Simulation summary

At the r²SCAN+rVV10 level, SiCl2 adsorbed on bare NiSi(010), in the setting Pnma, whose b is the shortest axis (coverage 0.89 per nm², intact) (remark: the thin slab distorts; the surface is metastable, as it has a lower form; at best metastable, as a reacted form is lower in r2SCAN+rVV10) shows a d_min(Cl_ads-Ni_surf) of 2.47 Å, a d(Si_ads–Si_surf), shortest of 2.32 Å and a largest-magnitude change in Si-Cl bond length on adsorption (signed) of 0.070 Å.